DFT results

Formula & Symmetry & System & Theory & Remark & Result \\
\hline
SnRuSr$_{2}$O$_{6}$ & #87 & uniaxial strain ∥ [110]: -0.75% & MACE-MPA-0 (machine-learned potential) & not the ground state & strain energy E$_s$ 0.401 meV/atom; uniaxial tensile stress (negative in compression) -1.316 GPa \\
4H-Ge & - & -1.2% equibiaxial strain in (0001) & PET-OMat-S (machine-learned potential) & - & strain energy E$_s$ 3.109 meV/atom; avg. in-plane stress (+ = tension) -1.776 GPa \\
trigonal CoPdNi & P3m1, No. 156 & -3% equibiaxial strain in (11$\bar{2}$0) & MACE-MPA-0 (machine-learned potential) & - & strain energy E$_s$ 25.77 meV/atom; avg. in-plane stress (+ = tension) -11.01 GPa \\
TiNbW2Co8 & P3m1 & +2.25% biaxial strain in the (11-20) plane, other dimensions held & PET-OMat-S (machine-learned potential) & - & strain energy E$_s$ 17.20 meV/atom; avg. in-plane stress (+ = tension) 9.485 GPa \\
brookite TiO2 & Pbca & +1.6% biaxial strain in the (010) plane, other dimensions held & Buckingham (force field) & - & strain energy E$_s$ 6.926 meV/atom; avg. in-plane stress (+ = tension) 6.356 GPa \\
Pb2Sn4SSe5 & Cm & -1% uniaxial strain along [001] & MACE-MPA-0 (machine-learned potential) & - & strain energy E$_s$ 0.319 meV/atom; uniaxial tensile stress (negative in compression) -0.361 GPa \\
Ta3TiVC5 & I4mm & +0.75% uniaxial strain along [001] & MACE-MPA-0 (machine-learned potential) & - & strain energy E$_s$ 1.155 meV/atom; uniaxial tensile stress (negative in compression) 4.591 GPa \\
orthorhombic Ag$_3$Cu$_3$Sn$_2$ & Amm2, No. 38 & -0.5% [010] uniaxial strain & SevenNet-0 (machine-learned potential) & - & strain energy E$_s$ 0.055 meV/atom; uniaxial tensile stress (negative in compression) -0.211 GPa \\
Nb2Ti6Si7Ge & Pmmm & +1.5% shear strain between [100] and [010] & PET-MAD-S 1.6 (machine-learned potential) & - & strain energy E$_s$ 0.572 meV/atom; shear component of the stress tensor 0.796 GPa \\
trigonal MoSeTe & P3m1, No. 156 & (0001) plane strained biaxially by +1.5%, remaining dimensions unchanged & PET-OMat-S+D3(BJ) (machine-learned potential) & - & strain energy E$_s$ 5.588 meV/atom; avg. in-plane stress (+ = tension) 2.637 GPa \\
TiNbCo6 & P-6m2 & +0.75% shear strain between [0001] and [1-100] & MACE-MPA-0 (machine-learned potential) & - & strain energy E$_s$ 0.124 meV/atom; shear component of the stress tensor 0.442 GPa \\
Ba2HfZrO6 & Fm-3m & -3% biaxial strain in the (001) plane & PBEsol & - & strain energy E$_s$ 34.78 meV/atom; avg. in-plane stress (+ = tension) -13.39 GPa \\
orthorhombic CuGaO$_2$ & Pna2$_1$, No. 33 & -0.5% equibiaxial strain in (100) & PET-OMat-S (machine-learned potential) & - & strain energy E$_s$ 0.332 meV/atom; avg. in-plane stress (+ = tension) -0.825 GPa \\
In3PAs2 & P3m1 & +2% uniaxial strain along [0001], other dimensions held & PBE & - & strain energy E$_s$ 3.464 meV/atom; uniaxial tensile stress (negative in compression) 1.927 GPa \\
orthorhombic HfPtSi & Pnma, No. 62 & +3% [001] uniaxial strain & PBEsol & - & strain energy E$_s$ 11.79 meV/atom; uniaxial tensile stress (negative in compression) 7.894 GPa \\
Pb4Zr2Sb2O13 & Imm2 & -2.4% uniaxial strain along [100] & PBEsol & - & strain energy E$_s$ 5.373 meV/atom; uniaxial tensile stress (negative in compression) -4.811 GPa \\